As1 Sc5 Se4 (space group Immm), (100)-oriented surface by r2SCAN → adsorption energy of whole H2 in r2SCAN -0.28 eV
Hf1 N6 Y5 (space group C2/m), (131)-oriented surface by r2SCAN → adsorption energy of whole H2 in r2SCAN -0.12 eV
Cd1 Ge1 Sr1 (space group Pnma), (101)-oriented surface by r2SCAN → adsorption energy of whole H2 in r2SCAN -0.08 eV
In2 Mo3 O12 (space group Pbcn), (100)-oriented surface by r2SCAN → adsorption energy of whole H2 in r2SCAN -0.17 eV
N1 Ta2 (space group P-31m), (11-21)-oriented surface by r2SCAN → adsorption energy of whole H2 in r2SCAN -0.61 eV
dolomite-type SrSn(BO3)2 (space group R-3), (10-14) surface by r2SCAN → adsorption energy of whole H2 in r2SCAN -0.10 eV
CrSnO2 (space group R-3m), (01-111) surface by r2SCAN → adsorption energy of whole H2 in r2SCAN -0.12 eV
S1 Sc6 Se5 (space group C2/m), (10-1)-oriented surface by r2SCAN → adsorption energy of whole H2 in r2SCAN -0.15 eV